Calculations on I substituting for S (site 2 of 6) in NbW3S6Te2 in P3m1 (1 in 18) with DFT-LDA yield a D(E) averaged from about 0.4 eV below to about 0.4 eV above E_F of 0.224 states/eV per atom.
With DFT (PBEsol), we obtain for a (100)-oriented AgCo2NiF8 surface in Cmmm, No. 65 (9.9 Å film) (remark: not the ground state) a magnetization M of 0.75 μ_B/atom.
Calculations on the (10-10) surface of ZrNiAuAl in P-3m1 (7.4 Å film) with N12 (remark: doubtful: it includes the strain energy of another functional's geometry) yield a surface energy of 2.13 J/m².
Calculations on Nb substituting for V (13-fold site) in V2P in Pnma (12.5% Nb) with WC yield a D(E) averaged from about 0.4 eV below to about 0.4 eV above E_F of 0.806 states/eV per atom.
With DFT (PBEsol), we obtain for a neutral O vacancy defect (Va_O) (next to 1 Mo and 1 V) in VNbMo2O10 in P4mm, No. 99 (28-atom cell, from the pure elements) (remark: doubtful) a ΔE_f of 3.07 eV.
Calculations on a (101)-oriented MgZrN2 surface in I41/amd, No. 141 (12.0 Å film) with HSE06 hybrid DFT yield a surface energy of 1.58 J/m².
With HLE17, we obtain for a Re substitutional on Cd (Re_Cd) in NaCl-type CdSe (1 in 16) (remark: doubtful: the moment doesn't fit the electron count, so bands are partly filled on this k-mesh) a computed highest occupied to lowest unoccupied eigenvalue gap of 0.000 eV.
Calculations on CaLaNiCu in Amm2 with SevenNet-l3i5 (machine-learned potential) yield a lowest zone-centre optic mode frequency (negative when imaginary) of 72.31 1/cm.